First-principles data

[HSE] PbTl2I4 (C2/m, No. 12): theoretical direct band gap = 2.673 eV
[HSE] SrH2PbO2BrCl (Cm, No. 8): theoretical direct band gap = 4.447 eV